| formula | space group | case | theory | remark | ΔE per interstitial, started instead from the MLIP-selected site [eV] |
|---|---|---|---|---|---|
| Al-Sc compound Al$_{3}$Sc | Pm-3m | hydrogen atoms inserted at random interstitial positions, c = 12.0/100 per lattice site, initialized at the position found in a DFT site search | LDA on PBEsol geometries | the interstitials may not be on their most stable site | 0.03 |